First-principles data

| Formula | Symmetry | Case | Theory | Remark | Energy difference ΔE with respect to the Pmmm ordered configuration [meV per atom] |
|---|---|---|---|---|---|
| CNTa2 | Pmma, No. 51 | - | PET-OMAD-S (machine-learned potential) | - | -30.02 |
| Pb3SSe2SnTe | Fmmm, No. 69 | - | GGA-PBEsol | - | 5.315 |
| NaRb3H4 | C2 | - | GGA-PBE | - | -6.801 |
| Al4CoNi2Rh | Fmm2, No. 42 | - | LDA | doubtful: it includes the strain energy of another functional's geometry | 7.286 |
| AlIn3N6Sc2 | Fmmm, No. 69 | Fmmm order with 67% unlike pairs | GGA-PBE | - | -2.342 |
| CsGeI2Br | Pmm2 | - | RPBE | doubtful: it includes the strain energy of another functional's geometry | 9.191 |
| GeHf3O8 | Cmcm | - | GGA-PBE | - | -9.676 |
| BrCdCsI2 | Pmm2, No. 25 | - | PBE+SOC | - | 7.424 |